Calculated properties

According to r2SCAN on r2SCAN+rVV10 geometries, a surface Ni atom (bonded to 5 Si, and to Si of the adsorbate; level with the adsorbate-free surface's top heavy atom) beside reacted Si2H6 (split into H4Si2 (on Ni) and 2 × H (on Si)) on NiSi(010) (clean surface, Pnma indexing, b = shortest axis) (adsorption density 0.89 nm⁻²) (remark: the thin slab distorts; the surface is metastable, as it has a lower form; other products may be lower) has a ground-state Bader charge of Ni of -0.39 e and a Bader charge of Ni with the core hole (hole charge included) of -0.04 e. According to r2SCAN on r2SCAN+rVV10 geometries, a surface Ni atom (bonded to 6 Al and 4 Ni, and to C of the adsorbate; 0.1 Å below the adsorbate-free surface's top heavy atom; one of 2 alike) beside reacted InMe3 (split into C2H6In (on Al and Ni) and CH3 (on Al and Ni)) on bare NiAl(110) (coverage 1.08 per nm²) (remark: other products may be lower) has a ground-state Bader charge of Ni of -1.30 e and a Bader charge of Ni with the core hole (hole charge included) of -0.54 e.